First-principles data

[MACE-MPA-0+D3(BJ) (machine-learned potential)] Al3SbP2 (Cc): enthalpy of formation = -0.38 eV atom⁻¹
[PBE+D3(BJ)] ZrSnS4 (P2/m), 2D sheet, number of layers: 2: VBM depth below vacuum = 6.56 eV
[rev-vdW-DF2] WMoTe4 (Pmma): V/N = 25.4 Å³ per atom
[r²SCAN] H2Cd2O2BrCl (P3m1), S substituting for Br, 25% S: theoretical maximum bandgap in the neighbourhood of the Fermi energy = 1.678 eV, theoretical energy separation between the highest filled and lowest empty states = 0.000 eV